crystal, space group, case, theory, remark, result
cubic Sc6In2O(111) slab, "Fm-3m, cubic", -, r2SCAN, -, surface energy γ 1.10 J/m^2
cubic Y3MgC, "Pm-3m, cubic", -, r2SCAN, -, calculated bandgap 0.00 eV
orthorhombic Ba2TiS4, "Pnma, orthorhombic", -, r²SCAN+rVV10, -, shear modulus of elasticity 17 GPa; E 44 GPa
Rb3Ag3P2, R-3m, (0001) surface, r²SCAN+rVV10, may be polar, surface energy γ 0.51 J/m^2
MgCd2ZnTe4, I-4, -, r²SCAN+rVV10, -, calculated direct band gap 1.71 eV
rhombohedral CuGePS, "R3m, rhombohedral", -, Boltzmann equation in r²SCAN, -, ratio of coherence conductivity κc to total lattice thermal conductivity κL at 300 K (BTE with the r2SCAN functional) 0.00 %; r2SCAN Boltzmann-equation mean phonon linewidth relative to frequency at 300 K 1.20 %
zinc-blende GeSi, F-43m, -, "a calculation of effective masses (r²SCAN on HSE06's structure, without spin-orbit coupling)", -, electron DOS mass 1.20 m_0; hole density-of-states effective mass 0.95 m_0; mean hole effective mass mh* 0.26 m_0; minimum interband spacing to the next-higher band over near-edge electron states 0.30 eV; lightest principal electron mass 0.29 m_0; effective electron mass mn* in the direction of largest mass 0.29 m_0
cubic La6In2O, "Fm-3m, cubic", -, PBEsol, -, ρ 7.02 g/cm3; formation energy with respect to competing phases 103 meV/atom; electronic DOS g(EF) 0.94 per eV per atom
tetragonal LaNi2Ge2, "I4/mmm, tetragonal", -, r2SCAN, -, formation energy per atom -0.70 eV per atom
orthorhombic NbSi(210) slab, "Pnma, orthorhombic", -, r2SCAN, -, workfunction 4.44 eV
rhombohedral LaNi2Si, "R-3m, rhombohedral", -, "r²SCAN, for the best-conducting or the mean polarisation", above a zero of ε1 at 3.83 eV that is too damped to count, Epl of the lowest plasmon mode (best-conducting or average polarization) 13.61 eV
Ta3Se4, P63/m, -, r2SCAN, -, atomic volume 21.7 Å3/atom